DFT results

compound	symmetry	case	method	result
MoSi2-type Hf2Cu	-	Zr on the Hf site (Zr_Hf), 25% Zr doping, -0.8% biaxial strain in the (001) plane	PBEsol	cell parameter a 3.109 Å; lattice parameter c 11.19 Å; avg. dopant–NN distance (12 neighbors) 2.997 Å; relative change in volume per atom 0.532 %
MgIn2TiN4 (11-20)	P-6m2, No. 187	7.0 Å thick	PBEsol	computed Eg 0.81 eV